Calculated properties

## Mn2SiGe in P21, +0.8% biaxial strain in the (001) plane
GGA-PBEsol results
DOS within ~0.2 eV of E<sub>F</sub>: 0.698 states/eV per atom
spin polarization P close to the Fermi level: -41.53 %
maximum atom-resolved spin moment: 1.109 Bohr magnetons
elastic strain energy: 2.021 meV per atom
mean in-plane stress σ<sub>∥</sub> (positive = tensile): 3.347 GPa

## Pb5Bi2OSe in P4/mmm
GGA-PBEsol results
DOS within ~0.2 eV of E<sub>F</sub>: 0.240 states/eV per atom
Hill shear modulus: 17.48 GPa
aggregate Young's modulus Y (VRH): 47.14 GPa
C11: 86.11 GPa
C12: 30.95 GPa
C13: 31.98 GPa

## Pt1 Rh4 in R-3m, in the Rh<sub>4</sub>Ni lattice
rMS-RPBEl results
DOS within ~0.2 eV of E<sub>F</sub>: 1.153 states/eV per atom

## Al2 Co1 Cu1 Ni1 in P3m1
DFT-LDA results
DOS within ~0.2 eV of E<sub>F</sub>: 0.559 states/eV per atom

## C3 Ge3 Si4 in R3m
revTPSS results
remark: doubtful
DOS within ~0.2 eV of E<sub>F</sub>: 0.146 states/eV per atom

## Se1 Te1 W1 in P3m1
r2SCAN+rVV10 results
DOS within ~0.2 eV of E<sub>F</sub>: 0.330 states/eV per atom

## Hf1 S4 Sn1 in P2/m, in the SnPtS<sub>4</sub> lattice
SOGGA results
DOS within ~0.2 eV of E<sub>F</sub>: 0.079 states/eV per atom

## Fe1 Rh1 Zr2 in P4/mmm
GGA-PBEsol results
DOS within ~0.2 eV of E<sub>F</sub>: 0.689 states/eV per atom
avg. Fermi velocity v<sub>F</sub>: 4.017 10⁵ m/s
spin polarization P close to the Fermi level: 31.80 %
maximum atom-resolved spin moment: 1.054 Bohr magnetons
relative energy vs. the Cmmm polymorph: -15.43 meV per atom

## Ga1 In1 N1 Sb1 in P3m1
DFT-LDA results
DOS within ~0.2 eV of E<sub>F</sub>: 0.205 states/eV per atom

## Cu1 O1 Y3 in P4/mbm
r²SCAN results
DOS within ~0.2 eV of E<sub>F</sub>: 0.707 states/eV per atom

## Co2 Fe2 Si1 in R-3m
r²SCAN results
DOS within ~0.2 eV of E<sub>F</sub>: 0.466 states/eV per atom
spin polarization P close to the Fermi level: -27.26 %
Hill shear modulus: 107.2 GPa
aggregate Young's modulus Y (VRH): 273.5 GPa
C11: 388.6 GPa
C12: 132.1 GPa

## Cd1 Co1 Rh1 Ti1 in F-43m
revTPSS results
DOS within ~0.2 eV of E<sub>F</sub>: 0.283 states/eV per atom
avg. Fermi velocity v<sub>F</sub>: 3.349 10⁵ m/s

## Au1 Co1 Ti4 in P4/mmm
r²SCAN results
DOS within ~0.2 eV of E<sub>F</sub>: 0.558 states/eV per atom
spin polarization P close to the Fermi level: 7.28 %
maximum atom-resolved spin moment: 1.188 Bohr magnetons

## nickel diselenide (NiSe<sub>2</sub>) in P-3m1
DFT-LDA results
DOS within ~0.2 eV of E<sub>F</sub>: 0.459 states/eV per atom
avg. Fermi velocity v<sub>F</sub>: 5.633 10⁵ m/s

## Ca6 O1 Tl2 in Fm-3m
AM05 results
DOS within ~0.2 eV of E<sub>F</sub>: 1.056 states/eV per atom

## Nb1 P2 Ta1 in P3m1
GGA-PBEsol results
DOS within ~0.2 eV of E<sub>F</sub>: 0.540 states/eV per atom

## Al6 Cu3 Rh1 in P3m1
AM05 results
DOS within ~0.2 eV of E<sub>F</sub>: 0.184 states/eV per atom

## TiRhPtCu in Pmmm, at 4.5 GPa
r2SCAN+D3(BJ)-ATM results
DOS within ~0.2 eV of E<sub>F</sub>: 0.192 states/eV per atom
avg. Fermi velocity v<sub>F</sub>: 4.364 10⁵ m/s

## TiRuNi2Ge2 in P4mm
HSE12s results
DOS within ~0.2 eV of E<sub>F</sub>: 0.496 states/eV per atom
C11: 204.3 GPa
C12: 216.1 GPa
C13: 158.8 GPa
C33: 277.1 GPa
C44: -463.4 GPa

## In2AgSb in Amm2, on the lattice of In2AuSb
GGA-PBEsol results
remark: doubtful
DOS within ~0.2 eV of E<sub>F</sub>: 0.352 states/eV per atom

## Au1 Cu1 Fe2 O4 in P-6m2, (0001) plane strained biaxially by -2.4%
r²SCAN results
DOS within ~0.2 eV of E<sub>F</sub>: 0.249 states/eV per atom
spin polarization P close to the Fermi level: -50.27 %
maximum atom-resolved spin moment: 4.075 Bohr magnetons
mean in-plane stress σ<sub>∥</sub> (positive = tensile): -6.411 GPa

## Ge2 Mn2 U1 in I4/mmm
GGA-PBEsol results
DOS within ~0.2 eV of E<sub>F</sub>: 1.612 states/eV per atom
spin polarization P close to the Fermi level: 63.92 %
maximum atom-resolved spin moment: 1.810 Bohr magnetons

## scandium disilicide (ScSi<sub>2</sub>) in C2/m
SCAN+rVV10 results
DOS within ~0.2 eV of E<sub>F</sub>: 0.367 states/eV per atom

## S2 Se2 Ti1 V1 in P-3m1
rVV10 results
DOS within ~0.2 eV of E<sub>F</sub>: 0.410 states/eV per atom
spin polarization P close to the Fermi level: 10.25 %
maximum atom-resolved spin moment: 0.860 Bohr magnetons
K<sub>MCA</sub> (> 0 for an easy axis): -0.331 MJ/m³
orbital magnetic moment of the most magnetic element: -0.010 Bohr magnetons
Hill shear modulus: 26.82 GPa